Calculated properties

## tetragonal CuIr₂O₆ in P4₂/mnm
r2SCAN results
mean atomic volume: 10 Å³/atom